DFT results

Q: What does r2SCAN + T-matrix and Boltzmann transport give for hydrogen at the oxygen position in β-Ga₂O₃ (three-coordinate oxygen site bonded to two tetrahedral gallium atoms, defect charge +1, 1 × 10²⁰ defects per cm³, scattering by free carriers excluded, orientationally averaged) (remark: this method missed its lab check on dopants that give free carriers)?
A: The phonon thermal conductivity at 300 K with the defect's mass mismatch but unchanged force constants is 18.6 W/(m K).

Q: What does a collision-limit estimate on r2SCAN-D4//PBE0-D3(BJ) give for the gas-phase reaction AlH2(OSiMe3) → AlH2 + OSiMe3 (remark: not checked against measurements)?
A: The log10 of an upper bound on the high-pressure rate constant in s⁻¹ at 200 °C is -41.3, the log10 of an upper bound on the high-pressure rate constant in s⁻¹ at 300 °C is -30.9 and the log10 of an upper bound on the high-pressure rate constant in s⁻¹ at 400 °C is -23.7.

Task: estimate the ωB97X-D3(BJ) result for the gas-phase oxidative addition RhCp(CO) + SiH2Cl2 → RhH(SiHCl2)Cp(CO).
Answer: Hirshfeld charge on Rh in the product 0.24 e

Q: What does r2SCAN+rVV10 give for tricarbonyl(trimethylenemethane)ruthenium adsorbed on a full inhibitor layer of ethanol (bound by EtOH + OH* → C2H5O* + H2O; 5.6 per nm²), less one molecule per cell, on Cu₂O(100) with bridging OH at an areal density of 5.6/nm², standing in for copper's native oxide (1.43 nm² periodic slab model) (remark: not checked against measurements)?
A: The molecular E_ads, negative for exothermic adsorption is -0.64 eV.

Q: What does HSE06 give for Cu on Ga's site in wurtzite GaN [P63mc] (in its lowest form at each charge) (remark: not checked against measurements)?
A: The E(1+/0) - E_VBM is 0.36 eV, the pressure derivative of the (+1/0) level position above the valence-band maximum is -3 meV/GPa and the pressure derivative of the (+1/0) level depth below the conduction-band minimum is 41 meV/GPa.

Task: estimate the ωB97M-V/SMD//B3LYP-D4 result for aqueous-phase scission by H₃PO₄ of the phosphorus–oxygen bond in PO(OH)₂-OSi(OH)₃ (a cluster representing phosphorus-doped silica glass) (3 more waters included explicitly, 1 mol dm⁻³ etchant, proceeds directly with no adduct) (remark: this method missed its lab check).
Answer: largest free energy barrier at 25 °C measured from the reactants or any preceding minimum 152.9 kJ/mol, log10 of the reaction rate per bond in 1/s from the Eyring equation at 25 °C with 1 M etchant -14.0 and base-10 logarithm of the second-order rate constant per bond in L/(mol·s) from the Eyring equation at 25 °C and infinite dilution -12.6

Task: estimate the r2SCAN-D4/SMD//B3LYP-D4 result for the wet-etch reaction in which aqueous HF₂⁻ cleaves the Si-N bond of SiH₃-NHSiH₃ (a molecular model of polysilazane or H-rich nitride) (3 additional explicit H₂O, etchant at 1 mol L⁻¹, associative reaction path) (remark: this method missed its lab check).
Answer: G(reactant complex) − G(separated reactants) at 25 °C 21.5 kJ/mol, activation free energy ΔG‡ from the isolated reactants to TS1 at 25 °C (H transfer with formation of the Si-F bond) 38.8 kJ/mol, Gibbs free energy of the intermediate (adduct) relative to the separated reactants at 25 °C -9.7 kJ/mol and free energy of the product complex with respect to the isolated reactants at 25 °C -25.6 kJ/mol

Task: estimate the LAK on r2SCAN geometries result for an O atom (bonded to 2 In, 1 Ga and 1 Zn; 3.43 Å from the defect) at interstitial H (charge +1; as a hydroxyl; nearest metals Ga at 2.4 Å, In at 2.5 Å, Zn at 2.8 Å, Ga at 2.9 Å and In at 3.4 Å) in amorphous multicomponent oxide with In, Ga and Zn cations in a mole ratio of 2:2:1 (remark: such values missed their lab check; a learned potential made the glass).
Answer: nuclear quadrupole coupling constant C_Q of ¹⁷O 2.96 MHz

Task: estimate the r2SCAN+rVV10 result for the band of the bend of OH bonded to Hf and Si (mixed with the wag of NH2 bonded to Hf and N; 2 modes per cell) at the reacting site after the step O-HfCl3* + N2H4 → O-HfCl2(NHNH2)* + HCl (earlier: HfCl4 binds at O-H and loses Cl as HCl) on α-cristobalite SiO2(101) with 4.9 single silanols per nm² (1.6 nm² cell) (remark: the product may have lower forms).
Answer: contribution of the assigned motion to the band 30 %

Q: What does HSE06 give for interstitial C near the interface of SiO₂ with the polar 4H-SiC faces, (0001) and (000-1) (4.2 Å into the 4H-SiC from interface 1, the Si face, (0001), of 4H-SiC against SiO2, bonded to 1 C + 2 Si at charge +2, bonded to 1 C + 3 Si at charge -2, Fermi level at the VBM of 4H-SiC, against graphite) (remark: one site in one model; a lower state of another sort isn't counted; not checked against measurements)?
A: The defect formation energy in charge state +1 is 4.49 eV and the defect formation energy in charge state 0 is 6.01 eV.

Q: What does r2SCAN-D4//ωB97X-D3(BJ) give for NbOBr₂ → NbOBr + Br (gas phase) (remark: not checked against measurements)?
A: The BDE(0 K) is 4.27 eV.

Task: estimate the r2SCAN + Landauer transport result for the (110)-oriented all-bcc W/Mo/W sandwich with a spacer of 2 Mo monolayers (stack given from the bottom up, maximum strain 0.4%, parallel close-packed rows) (remark: this method missed its lab check on sharp joins of pure metals; an idealized interface).
Answer: areal resistance 0.184 fΩ m², mean reflection coefficient for electrons 13.0 % and Landauer conductance per unit cross-sectional area 0.7025 ×10¹⁵ S/m²

Task: estimate the r2SCAN-D4//ωB97X-D3(BJ) result for Cl atom elimination from HfCl₄ upon gas-phase electron capture to leave the HfCl₃⁻ anion (remark: not checked against measurements).
Answer: 0 K thermochemical threshold energy 4.14 eV

Task: estimate the ωB97M-V/SMD//B3LYP-D4 result for the aqueous cleavage of the Si-B bond of SiH2(OH)-BH3⁻ (a cluster model of boron-doped silicon) by F⁻ (3 further explicit waters, etchant at 1 mol/L, direct path with no adduct) (remark: this method missed its lab check; continuum solvation is poor at so high a charge).
Answer: G(reactant complex) − G(separated reactants) at 25 °C 24.6 kJ/mol, relative Gibbs free energy of transition state 1 (H transfer, 25 °C, separated reactants = 0) 158.0 kJ/mol, Gibbs free energy of the intermediate (bond intact) relative to the separated reactants at 25 °C 74.6 kJ/mol, Gibbs energy of the second transition state relative to the separated reactants (Si-F forms and Si-B breaks, 25 °C) 90.4 kJ/mol and free energy of the product complex with respect to the isolated reactants at 25 °C -57.8 kJ/mol

Task: estimate the r2SCAN+rVV10 result for tetragonal (P42/nmc) ZrO2 with Ge on 12.5% of the cation sites, with the dopants filling adjacent cation planes in turn, normal to the polar phase's b axis (stress-free, Zr28Ge4O64 cell).
Answer: volume/cation 32.96 Å^3

Q: What does PBE0-D3(BJ) give for the gas-phase reaction Zn(dmamp)2 → Zn(dmamp) + dmamp (dmamp: 1-dimethylamino-2-methyl-2-propoxo) (remark: not checked against measurements)?
A: The bond strength as the dissociation enthalpy at T = 298 K is 388.7 kJ/mol and the reaction entropy change at 298 K, 1 bar is 232 J/(mol K).